r2SCAN on HSE06 geometries run on wurtzite aluminum nitride, Si–N defect pair (Si(Al)–N(i)), charge +1, spin 1/2, about Cs symmetry, nucleus: N with 1 N at 1.35 Å, 1 Si at 1.70 Å and 3 Al at 2.17 to 2.24 Å, part of the defect and with the most spin finished: CQ(¹⁴N) = -4.44 MHz, ∫(ρ↑ − ρ↓) dV over the atom's Voronoi cell = 0.475 electrons
LAK on r2SCAN geometries run on α-Ga2O3 (R-3c) with Mo on 6.25% of the Ga sites (2.6×10²¹ cm⁻³), periodic array of neutral dopants, at the undoped r2SCAN lattice, no spin-orbit coupling (remark: not checked against measurements) finished: Mo contribution to the conduction band minimum = 1.1 %, Ec(minority spin) − Ec(majority spin) = 0.053 eV
DD-PBE0 on HSE06 geometries run on bixbyite indium oxide [Ia-3], Al–Mo defect pair (Al(In)–Mo(In)), charge +2, spin 1/2, on the In site with 6 O at a mean 2.18 Å and the In site with 6 O at a mean 2.19 Å, about C1 symmetry, nucleus: O with 1 Mo at 1.94 Å and 3 In at 2.23 to 2.35 Å, 1.94 Å from the atom with the most spin finished: ¹⁷O A_iso = -2.75 MHz, ¹⁷O anisotropic HFCC A_aniso (A∥ = A_iso + 2A_aniso) = -8.24 MHz, ¹⁷O CQ = 1.90 MHz, ∫(ρ↑ − ρ↓) dV over the atom's Voronoi cell = 0.053 electrons
r2SCAN+rVV10 run on P3̅m1 HfS2 with Ta at 6.2×10²⁰ cm⁻³ on 4.17% of Hf sites, bulk layered crystal, periodic array of neutral dopants, at the undoped r2SCAN+rVV10 lattice, site symmetry -3m (remark: not checked against measurements; another form is close in energy, and other methods may prefer it) finished: lattice strain perpendicular to the c axis upon cell relaxation = -0.283 %, linear lattice strain per unit dopant concentration = -2.96 Å³, calculated bandgap variation arising from impurity-induced lattice strain alone = -0.019 eV
r2SCAN+rVV10 run on dimerized Si(100)-(2×1) slab with one Si–OH and one Si–H bond per dimer (all Si–OH on the same side of the row), gain peak (mostly the antisymmetric C-H stretch of CH3 bonded to Si) in the infrared difference spectrum (after less before, reacting groups only, field normal to the surface, 20 cm-1 line width) of the step O-H* + SiMe3(NMe2) → O-SiMe3* + HNMe2, 1.2 nm² cell (remark: not checked against measurements; the product may have lower forms) finished: gain in integrated IR intensity per cell, taken as that of one line of matching height = 16 km/mol
r2SCAN+rVV10 run on acetylacetone (enol) adsorbed on bare ZrN(100), coverage 0.73 per nm², intact (remark: this method missed its lab check) finished: adsorption energy E_ads (negative = exothermic) = -3.19 eV
ωB97M-V/C-PCM//B3LYP-D4 run on aqueous cleavage of the Si-O bond of SiF-O at a corner of the prism Si6O9, on the edge between its two triangles, whose other corners bear H (a cluster model of SiO2) by water, 3 further explicit waters, in pure water, associative path (remark: this method missed its lab check; the change with temperature is unreliable) finished: log10 of the per-bond transition state theory rate in s⁻¹ at 80 °C in pure H2O = 1.7, log10 of the per-bond transition state theory rate in s⁻¹ at 160 °C in pure H2O = 2.1
rev-vdW-DF2 run on HI adsorbed on Rh(111) precovered with 3.0 CH2CHCH2 per nm², 1.01 nm² cell (remark: an adsorbed state may be short-lived) finished: net Bader charge of the adsorbate = 0.05 e, adsorption-induced work function change = -0.07 eV, highest harmonic wavenumber of the adsorbate = 1627 cm-1
rev-vdW-DF2 run on OH-saturated 4H-SiC(0001), each outermost Si carrying one OH, ordered monolayer of the aminosilane C8H21NSi (O-H* + R-SiMe2(NMe2) → O-SiMe2R* + HNMe2, R = butyl) (remark: not checked against measurements; on the hexagonally stacked one of this polytype's two terraces; a small difference, which magnifies errors; at one density or more, the reference surface relaxed to a lower form) finished: differential reaction energy per molecule from 2.44 to 3.05 molecules/nm² (negative = favorable) = -0.4 eV
RPBE//rev-vdW-DF2 run on the reaction Co(CH3N(CH2)CH2CH2N(CH3)CH3)Cl2* → CoCl2* + CH3N(CH2)CH2CH2N(CH3)CH3* on Co/Si-terminated CoSi2(110) (remark: the top lies below the separated reactants or products) finished: activation energy (Ea) relative to the adsorbed reactant state = -0.02 eV
harmonic transition-state theory on optB88-vdW//rev-vdW-DF2 run on H abstraction from SiH(CH3)3* forming Si(CH3)3* and H* on Ru(0001) functionalized with 2.5 acac per nm², 1.59 nm² cell, acac: acetylacetonate (remark: the same calculation in rev-vdW-DF2 missed its lab check on clean surfaces' barriers; the barrier may be far too high, as the top wasn't joined to the reactant; no saddle, as the path falls straight to the products; may be too fast, as any rise to the separated fragments isn't counted) finished: log10(kf/s⁻¹) at 200 °C = 8.5, log10(kf/s⁻¹) at 300 °C = 9.0, log10(kf/s⁻¹) at 400 °C = 9.4
HSE06 hybrid DFT run on monoclinic HfO2 [P21/c], In on Hf's site next to N on O's site, charge +1, spin 1/2, on the O site with 3 Hf at a mean 2.08 Å, about C1 symmetry, nucleus: Hf with 6 O at 2.05 to 2.24 Å and 1 N at 2.25 Å, 2.25 Å from the atom with the most spin (remark: the isotropic part lacks core polarization) finished: smallest-magnitude principal value of the ¹⁷⁷Hf hyperfine tensor = -15.3 MHz, hafnium-177 hyperfine interaction tensor eigenvalue with the middle absolute value = -15.9 MHz, largest-magnitude principal value of the ¹⁷⁷Hf hyperfine tensor = -18.1 MHz